Computed values

r²SCAN with semicore states run on amorphous InGaZnO4, O atom (bonded to 2 In, 1 Ga and 1 Zn at 1.84 to 2.30 Å), defect-free, quenched sample 2 (remark: such values missed their lab check; a learned potential made the glass; the sign means little, as η is near 1) finished: nuclear quadrupole coupling constant C_Q of ¹⁷O = -3.05 MHz